Computed values

With HISS, we obtain for a TiTa₂W₂Mo₄(100) slab (space group C2/m) (12.8 Å thick layer) (remark: doubtful: it includes the strain energy of another functional's geometry) a surface energy σ of 3.57 J m⁻². Calculations on a Pb₅CdSe₆(010) slab (space group C2/m) (12.8 Å thick layer) with BLYP (remark: doubtful: it includes the strain energy of another functional's geometry) yield a surface energy σ of 0.13 J m⁻².